{"formula": "Hf2CPo", "sg": "P63/mmc", "xc": "r2SCAN meta-GGA", "magnetic moment per atom [μ_B/atom]": 0.00}
{"formula": "VRh3", "sg": "Pm-3m", "xc": "r2SCAN meta-GGA", "crystallographic density Dx [g/cc]": 11.11, "E_hull (compound itself excluded from the hull) [meV/atom]": 9, "atomisation energy per atom [eV/atom]": 5.66, "density of states at the Fermi energy [per eV per atom]": 0.52}
{"formula": "hexagonal scandium beryllium boride (Sc₂BeB₃)", "sg": "P6/mmm", "case": "spin-orbit: if heavy", "xc": "r2SCAN meta-GGA", "r2SCAN electron-phonon resistivity at room temperature in the lowest-resistivity direction, including any SOC correction [μΩ cm]": 20.18, "resistivity anisotropy ρ_max/ρ_min (r2SCAN, with any spin-orbit correction)": 1.09, "ρph(77 K) from Ziman's formula (r2SCAN, with any SOC correction) [μΩ cm]": 1.01, "relative temperature coefficient of the electron-phonon resistivity, d(ln ρ)/dT, at room temperature [% per K]": 0.501, "τ_Drude (300 K, r2SCAN, SOC-corrected where applicable) [fs]": 12.4, "plasma frequency ωp (r²SCAN, with any spin-orbit correction) [eV]": 4.36}
{"formula": "cubic zinc molybdenum oxide (ZnMo₂O₄)", "sg": "Fd3̄m", "xc": "r2SCAN+U", "shear modulus [GPa]": 42, "modulus of elasticity in tension [GPa]": 116}
{"formula": "Mg3Sb4Si(BF4)4F18", "sg": "R3", "xc": "r2SCAN+rVV10", "cell volume per atom [A^3/atom]": 12.7}
{"formula": "orthorhombic yttrium sulfide (Y₂S₃)", "sg": "Pnma", "xc": "r2SCAN meta-GGA", "magnetic moment per atom [μ_B/atom]": 0.00}
{"formula": "tetragonal Li₁₃Cr₃Mn₂Si₁₀HF₁₀(001) surface", "sg": "P4/mmm", "case": "no spin", "xc": "r2SCAN meta-GGA", "surface energy [J/m2]": 0.27}
{"formula": "monoclinic Ba₂LaLuAl₂O₈", "sg": "P2₁", "case": "temperature: 600", "xc": "Boltzmann equation in PET-MAD, on a structure that the potential relaxed and DFT didn't", "κC/(κP + κC) at 600 K (phonon BTE, ML potential) [%]": 60.03, "fractional four-phonon scattering rate Γ4/Γ_tot of heat-carrying phonons at 600 K from the Boltzmann transport equation (BTE) using an ML interatomic potential [%]": 13.1, "phonon mean-free-path at a normalised accumulated thermal conductivity of 0.5 at 600 K (Peierls–Boltzmann equation, ML interatomic potential) [nm]": 3.4, "lattice thermal conductivity along the a axis at 600 K from the Boltzmann transport equation with a machine learning interatomic potential [W m-1 K-1]": 0.98, "BTE-calculated LTC along the b axis at 600 K using a machine-learning force field (MLFF) [W m-1 K-1]": 0.99, "lattice thermal conductivity along the c axis at 600 K (BTE, MLIP) [W m-1 K-1]": 1.14}
{"formula": "hexagonal calcium gallium nitride (CaGa₂N₂)", "sg": "P6₃/mmc", "xc": "r2SCAN meta-GGA", "crystallographic density Dx [g/cc]": 5.23, "E_hull (compound itself excluded from the hull) [meV/atom]": 9, "atomisation energy per atom [eV/atom]": 4.24}
{"formula": "DyAlB4", "sg": "Pbam", "case": "(001) surface", "xc": "r2SCAN meta-GGA", "surface energy [J/m2]": 2.25}
{"formula": "monoclinic bismuth niobium oxide (BiNbO₄)", "sg": "C2/c", "xc": "r2SCAN meta-GGA", "shear modulus [GPa]": 50, "modulus of elasticity in tension [GPa]": 134}
{"formula": "B6TeO12", "sg": "R-3", "case": "(0001) surface", "xc": "r2SCAN meta-GGA", "remark": "may be polar", "surface energy [J/m2]": 0.92}